γ-molybdenum monocarbide (P6̄m2) by rev-vdW-DF2 => near-Fermi-level density of states (DOS, window half-width ≈ 0.4 eV) 0.235 states/eV per atom
Y₃NiGa₃Sn₂ (P31m), neutral Y-on-Ga antisite defect, 27 atoms per supercell by r2SCAN+SOC => near-Fermi-level density of states (DOS, window half-width ≈ 0.4 eV) 0.462 states/eV per atom
tungsten mononitride (WN) (I4₁md) by r2SCAN => near-Fermi-level density of states (DOS, window half-width ≈ 0.4 eV) 0.389 states/eV per atom
PtPdF₅ (C2/c), neutral interstitial Cu, 28 atoms per supercell by HSE06 => near-Fermi-level density of states (DOS, window half-width ≈ 0.4 eV) 0.098 states/eV per atom, spin polarisation of the electronic states near the Fermi level 31.11 %, total spin moment m_s of the cell 1 Bohr magnetons, max. atomic spin moment m_s 1.535 Bohr magnetons
ordered LaCuAl₁.₅Ga₁.₅ (C2) by SG4 => near-Fermi-level density of states (DOS, window half-width ≈ 0.4 eV) 0.291 states/eV per atom, enthalpy of mixing ΔH_mix from the I4mm end members LaCuGa₃ and LaCuAl₃ -31.62 meV atom⁻¹
ZnCuO2 (P4/mmm) by vdW-DF-C09 => near-Fermi-level density of states (DOS, window half-width ≈ 0.4 eV) 0.359 states/eV per atom, enthalpy of mixing ΔH_mix from the Fm3̄m end members ZnO and CuO -11.70 meV atom⁻¹, Voigt-Reuss-Hill Poisson ratio ν_VRH 0.341, longitudinal wave speed c_L in a polycrystal 6.605 km/s, polycrystalline transverse sound velocity 3.241 km/s, θ_D^el 513.4 K
ordered IrRhZnAl₀.₇₅In₀.₂₅ (P4̄2m) by r2SCAN+SOC (remark: doubtful) => near-Fermi-level density of states (DOS, window half-width ≈ 0.4 eV) 0.294 states/eV per atom
ordered Hf₀.₅Zr₀.₅TiPd (I4/mmm) by MS-B86bl => near-Fermi-level density of states (DOS, window half-width ≈ 0.4 eV) 0.730 states/eV per atom
MgPt₇ (Fm3̄m), Fe atom occupying a Pt lattice site (next to 12 Pt), 14.3% Fe substitution by r2SCAN => near-Fermi-level density of states (DOS, window half-width ≈ 0.4 eV) 0.706 states/eV per atom, spin polarisation of the electronic states near the Fermi level -1.71 %, total spin moment m_s of the cell 4.835 Bohr magnetons, max. atomic spin moment m_s 3.603 Bohr magnetons
NbNi2Al (P63/mmc), neutral Ni-on-Nb antisite, 32-atom cell by MS0 => near-Fermi-level density of states (DOS, window half-width ≈ 0.4 eV) 0.603 states/eV per atom
Zr₆TiBi₂ (P31m) by N12-SX (remark: doubtful: the average over energy may be far from the value at the Fermi level itself, and can even change the other way) => near-Fermi-level density of states (DOS, window half-width ≈ 0.4 eV) 0.552 states/eV per atom
Mg4La2NiAu (Amm2), neutral Mg vacancy (next to 1 Au, 5 La, 4 Mg and 2 Ni), 32-atom cell by r2SCAN => near-Fermi-level density of states (DOS, window half-width ≈ 0.4 eV) 0.630 states/eV per atom
Ag₂GaS₃ (Cc), Se atom occupying a S lattice site (site 3 of 3), 1/24 substitution by LDA => near-Fermi-level density of states (DOS, window half-width ≈ 0.4 eV) 0.510 states/eV per atom
Ti₂CO (I4₁/amd), Si atom occupying a C lattice site, 1/8 substitution by HSE06 => near-Fermi-level density of states (DOS, window half-width ≈ 0.4 eV) 0.281 states/eV per atom
HgSnBi₂ (Fm3̄m), Al atom occupying a Sn lattice site, 1/8 substitution by LDA => near-Fermi-level density of states (DOS, window half-width ≈ 0.4 eV) 0.588 states/eV per atom
WRh₃ (P6₃/mmc) by WC => near-Fermi-level density of states (DOS, window half-width ≈ 0.4 eV) 0.717 states/eV per atom
Cs₄IrRhBr₁₀ (I4/mmm) by optB88-vdW => near-Fermi-level density of states (DOS, window half-width ≈ 0.4 eV) 0.802 states/eV per atom, spin polarisation of the electronic states near the Fermi level -15.68 %, max. atomic spin moment m_s 0.371 Bohr magnetons
Zr₃Zn₃N (Fd3̄m), Sb atom occupying a Zn lattice site (12-fold site), 1/12 substitution by r2SCAN+D3(BJ)-ATM => near-Fermi-level density of states (DOS, window half-width ≈ 0.4 eV) 0.578 states/eV per atom
La₃CoBi (R3̄m), Ru atom occupying a Co lattice site, 1/7 substitution by r2SCAN => near-Fermi-level density of states (DOS, window half-width ≈ 0.4 eV) 0.861 states/eV per atom
V₆Cr₅Al (Immm), Fe atom occupying a vanadium lattice site (next to 2 Al, 6 Cr and 6 V), 8.33% Fe substitution by r2SCAN => near-Fermi-level density of states (DOS, window half-width ≈ 0.4 eV) 0.780 states/eV per atom
ordered AlAs₀.₅Sb₀.₅ (Cm), Se atom occupying a Sb lattice site (site 1 of 3), 1/8 substitution by HSE06 => near-Fermi-level density of states (DOS, window half-width ≈ 0.4 eV) 0.207 states/eV per atom
Sr₃Ga₃Al₂ (P2₁/m), neutral missing Sr atom (15-fold site), 32 atoms per supercell by BEEF-vdW => near-Fermi-level density of states (DOS, window half-width ≈ 0.4 eV) 0.437 states/eV per atom
Zr2Ta2MoC5 (C2/m) by optB88-vdW => near-Fermi-level density of states (DOS, window half-width ≈ 0.4 eV) 0.300 states/eV per atom
PtTe (R-3m), Zr substituting for Pt, 1 in 14 by optB88-vdW => near-Fermi-level density of states (DOS, window half-width ≈ 0.4 eV) 0.491 states/eV per atom
V₅S₄ (I4/m), Ru atom occupying a vanadium lattice site (7-fold site), 20% Ru substitution by optB86b-vdW => near-Fermi-level density of states (DOS, window half-width ≈ 0.4 eV) 0.674 states/eV per atom
HfZr₂TaSe₈ (P2/m), neutral missing Zr atom (site 2 of 2), 24 atoms per supercell by rVV10 (remark: doubtful: the cell, or its vacuum, may be too small for this result) => near-Fermi-level density of states (DOS, window half-width ≈ 0.4 eV) 0.377 states/eV per atom
Sr2Au5Al5 (Pmmm), In substituting for Al (next to 3 Al and 5 Au), 1 in 10 by r2SCAN-L => near-Fermi-level density of states (DOS, window half-width ≈ 0.4 eV) 0.374 states/eV per atom
MgNi₂P₂ (I4/mmm), Co atom occupying a Ni lattice site, 1/10 substitution by LDA => near-Fermi-level density of states (DOS, window half-width ≈ 0.4 eV) 0.463 states/eV per atom
MgHfPt₁₄ (P4/mmm), neutral interstitial B, 32 atoms per supercell by r2SCAN => near-Fermi-level density of states (DOS, window half-width ≈ 0.4 eV) 0.915 states/eV per atom
Pd₂CuAl (I4/mmm) by HISS => near-Fermi-level density of states (DOS, window half-width ≈ 0.4 eV) 0.190 states/eV per atom
ScCu9In2 (C2/m), neutral In vacancy, 36-atom cell by optB88-vdW => near-Fermi-level density of states (DOS, window half-width ≈ 0.4 eV) 0.458 states/eV per atom
CuCo₂Sn₂ (Pmma), Al atom occupying a Sn lattice site (6-fold site), 12.5% Al substitution by LDA => near-Fermi-level density of states (DOS, window half-width ≈ 0.4 eV) 0.751 states/eV per atom, spin polarisation of the electronic states near the Fermi level -6.65 %, total spin moment m_s of the cell 1.47 Bohr magnetons, max. atomic spin moment m_s 0.238 Bohr magnetons